DFT-r2SCAN gives 2H delafossite CuAlO2 (-1.5% [1-100] uniaxial strain) a mean strain normal to the load axis of 0.260 %.
DFT-r2SCAN predicts that cubic MgZrIrIn [F-43m] has a CBM effective mass of 1.06 m0.
PET-OMat-S (machine-learned potential) predicts that monoclinic Y5ScN4 [C2/m] has a transverse elastic wave velocity in the polycrystal of 3.000 km s⁻¹ and a Debye temperature Θ_D from the average sound velocity of 382.3 K.
DFT-HSE06 predicts that orthorhombic Y2HfTi3Ir4 [C222] has a calculated energy band gap of 0.00 eV.
DFT-PBEsol predicts that Ca2MgGa3 [R-3m] (on the lattice of Ca2MgAl3) has a basal-plane resistivity due to electron-phonon scattering at room temperature of 14.94 uOhm cm, a c-axis resistivity due to electron-phonon scattering at room temperature of 26.23 uOhm cm, an electron-phonon coupling strength λ of 0.576 and an average distance an electron travels between collisions at room temperature of 6.429 nm.
rVV10 predicts that trigonal WTiSe3Te [P3m1] has a V/N of 23.2 Å³ per atom.
DFT-PBEsol predicts that Co2HfGa [P4/mmm] has a DOS within ~0.4 eV of E_F of 0.735 states/eV per atom and a highest Γ-point phonon frequency of the simulation cell of 239.5 1/cm.
DFT-PBEsol predicts that KZn2AlS4 [I-42m] has an enthalpy of formation of -0.92 eV/atom.
DFT-PBEsol predicts that Nb2Ta2CN3 [P3m1] has a DOS within ~0.2 eV of E_F of 0.518 states/eV per atom, a Voigt–Reuss–Hill shear modulus of 210.4 GPa, an E_Hill of 520.9 GPa, an elastic stiffness constant C11 of 557.6 GPa, an elastic stiffness constant C12 of 220.9 GPa and an elastic stiffness constant C13 of 164.7 GPa.
DFT-HSE06 predicts that hexagonal YSH [P63/mmc] (under biaxial strain of +1% in the (11-20) plane) has a calculated energy band gap of 2.91 eV.
DD-PBE0 predicts that hexagonal CsBr [P63/mmc] has a calculated energy band gap of 7.34 eV. In experiments on CsBr (CsCl type, Pm-3m), the band gap is 7.3 eV (mostly low-temperature values).
DFT-PBEsol gives orthorhombic HfPbGe2O8 [Pmmm] a CBM effective mass of 0.19 m0.
DFT-PBEsol gives Pb2GeS2Se [I4/mmm] an enthalpy of formation of -0.42 eV/atom.
DFT-PBEsol gives AlB2P3 [P3m1] (-0.75% uniaxial strain along [0001]) (remark: doubtful: the gap is so narrow that the bands may be crossed or inverted) a calculated minimum direct band gap of 1.349 eV.
DFT-r2SCAN gives monoclinic KLu2NbO6 [C2/m] (remark: doubtful) a CBM effective mass of 3.01 m0.
DFT-r2SCAN gives tetragonal Y3AuZn2 [P4/mmm] an enthalpy of formation of -0.59 eV/atom.
DFT-r2SCAN gives orthorhombic NbSi [Cmcm] a transverse elastic wave velocity in the polycrystal of 4.025 km s⁻¹ and a Debye temperature Θ_D from the average sound velocity of 537.0 K.
DFT-r2SCAN predicts that tetragonal Ta5Ru [P4/mmm] has a DOS within ~0.2 eV of E_F of 0.693 states/eV per atom, a direction-averaged ω_p of 6.061 eV, a Drude plasma frequency for light polarized in the basal plane of 6.815 eV, a Drude ħω_p (c-axis component) of 4.163 eV, a direction-averaged ρλ of 8.489 10⁻¹⁶ Ω m² and an in-plane ρ_0 × λ (⊥ c) of 6.576 10⁻¹⁶ Ω m².
PET-MAD-S 1.6 (machine-learned potential) predicts that tetragonal LaMgAg [I4/mmm] (remark: doubtful: it relaxed to a cell whose proportions differ from the given one's by over 8%) has a Voigt–Reuss–Hill shear modulus of 18.49 GPa, an E_Hill of 49.10 GPa, an elastic stiffness constant C11 of 66.76 GPa, an elastic stiffness constant C12 of 43.90 GPa, an elastic stiffness constant C13 of 35.67 GPa and an elastic stiffness constant C33 of 64.63 GPa.
WC gives tetragonal CaAg2Ge2 [I4/mmm] (+2% [110] uniaxial strain) a DOS within ~0.2 eV of E_F of 0.293 states/eV per atom, a strain energy of 1.443 meV atom⁻¹ and a uniaxial normal stress (compression negative) of 1.110 GPa.
DFT-PBEsol predicts that orthorhombic B4PAs2Sb [Pmm2] has an enthalpy of formation of 0.01 eV/atom.
DFT-PBEsol predicts that InGa2N2As [Imm2] (+0.75% biaxial strain in the (001) plane) has a DOS within ~0.2 eV of E_F of 0.150 states/eV per atom, a strain energy of 0.775 meV atom⁻¹ and an average in-plane stress (σ_xx + σ_yy)/2 (tensile > 0) of 0.969 GPa.
DFT-PBEsol predicts that rhombohedral Sr2ZrPbO6 [R3] has an elastic stiffness constant C44 of 54.19 GPa, a highest Γ-point phonon frequency of the simulation cell of 712.0 1/cm, a ν_H of 0.307, a longitudinal acoustic velocity (polycrystalline average) of 5.614 km s⁻¹, a transverse elastic wave velocity in the polycrystal of 2.965 km s⁻¹ and a Debye temperature Θ_D from the average sound velocity of 407.3 K.
PET-OMAD-S (machine-learned potential) gives tetragonal ordered GaAs0.8Sb0.2 [I-4m2] an enthalpy of formation of -0.26 eV/atom.